Calculated properties

NbPd2Al3 [P4/mmm], (101) surface, 11.3 Å film
functional: r2SCAN+SOC
remark: doubtful: it includes the strain energy of another functional's geometry
surface energy: 1.90 J/m2